| formula | symmetry | case | lab value | functional | result |
|---|---|---|---|---|---|
| Ge2NiPd | Pmc21, #26 | - | - | PW91 | average DOS within approximately ±0.2 eV of the Fermi level 0.258 states/eV per atom |
| α-MnS | Fm-3m, #225 | on the lattice of MnSe | unstrained MnS (α, Fm-3m): ordered moment 5 μB (for Mn, low temperature, neutron diffraction) | DFT-PBEsol | average DOS within approximately ±0.2 eV of the Fermi level 0.454 states/eV per atom; mean magnitude of the group velocity on the Fermi surface 4.791 10⁵ m/s; spin polarization around the Fermi energy 13.60 %; maximum local spin moment 4.256 μB |